Calculated properties

KCuSe (space group R-3c) / HSE06 / calculated least direct gap 3.03 eV
ScNiB4 (space group Cmmm) / r2SCAN / density 4.66 g/cm³ / energy above competing phases -35 meV/atom / cohesive energy 6.18 eV/atom / states at Fermi level 0.31 per eV per atom